Simulation summary

* low-density non-crystalline InGaZnO4 (mass density 4.75 g/cm³), O atom (bonded to 1 In and 2 Zn; 3.43 Å from the defect) at an O vacancy (charge 0; the missing O was bonded to 1 In, 1 Ga and 1 Zn; nearest metals In at 1.5 Å, Zn at 1.7 Å, Ga at 2.7 Å, Zn at 2.9 Å and Zn at 3.5 Å): r2SCAN (remark: such values missed their lab check; a learned potential made the glass; includes a lasting rearrangement of the glass; the sign means little, as η is near 1) ¹⁷O quadrupole coupling constant (C_Q) 4.73 MHz, quadrupolar asymmetry parameter ηQ 0.94